Simulation summary

DFT-PBEsol predicts that TiNbGe2Si2 [C2] has a density of states within about 0.4 eV of the Fermi level of 0.305 states/eV per atom.